Computed values

* α-cristobalite SiO₂(101) surface with 4.9 single silanol groups per nm², Hf atom (in C6H20Hf2N3O3; bonded to 3 O, and to 2 O of the surface) of the adsorbed product of the step Hf-O-H* + Hf(NMe2)4 → Hf-O-Hf(NMe2)3* + HNMe2 (earlier: HfCl4 binds at O-H and loses Cl as HCl, then H2O replaces the grafted group's Cl with OH, releasing HCl (three times)), coverage 0.61 per nm²: HSE06 ΔSCF on r²SCAN+rVV10 geometries (remark: its lab check passed, but had no case like this; its calibration, in a metal, may not carry over; the product may have lower forms; less sure, as electrons probably drifted into a level that the hole pulls down; less sure for a transition metal in a compound) core-level Hf 4f7/2 binding energy (from the vacuum level of the adsorbate-free surface, calibrated to one measured line) 22.47 eV
* bare monoclinic-phase HfO₂ (1̄11) substrate, surface Hf atom (bonded to 5 O, and to F of the adsorbate; 1.0 Å below the adsorbate-free surface's top heavy atom) beside reacted NF3 (split into NO (with O from the slab, with no bond to the surface) and 3 × F (on Hf)), coverage 0.76 per nm²: PBEsol ΔSCF on r²SCAN+rVV10 geometries (remark: its lab check passed, but had no case like this; its calibration, in a metal, may not carry over; other products may be lower; less sure for a transition metal in a compound) core-level Hf 4f7/2 binding energy (from the vacuum level of the adsorbate-free surface, calibrated to one measured line) 21.74 eV
* β-Si₃N₄(0001) (6.0 NH₂/nm², 6.0 NH/nm²), Hf atom (bonded to 4 F, and to N of the surface) of intact adsorbed HfF4, coverage 0.67 per nm²: HSE06 ΔSCF on r²SCAN+rVV10 geometries (remark: its lab check passed, but had no case like this; its calibration, in a metal, may not carry over; less sure, as electrons probably drifted into a level that the hole pulls down; less sure for a transition metal in a compound) core-level Hf 4f7/2 binding energy (from the vacuum level of the adsorbate-free surface, calibrated to one measured line) 21.66 eV